Computed values

Formula; Symmetry; Functional; Hyperbolic window width [eV]; Average interband contribution to Im(ε) in the 800–2500 nm range
FeNiP; #119; DFT (r2SCAN); 0.00; 41
Ag₃InGa₉; #12; DFT (r2SCAN); 0.00; 105
Ba₃Pt₄Zn₂In₂; #164; DFT (r2SCAN); 0.00; 30
Mg2Ga; Cmcm; DFT (r2SCAN); 0.00; 66
Sr2Mg3Zn6; Cmmm; DFT (r2SCAN); 0.00; 42
Ag₄Zn₄Ga; #139; DFT (r2SCAN); 0.00; 44
Pd₅In₂Bi; #139; DFT (r2SCAN); 0.00; 38
Ba₂Zn₃In₅; #115; DFT (r2SCAN); 0.00; 28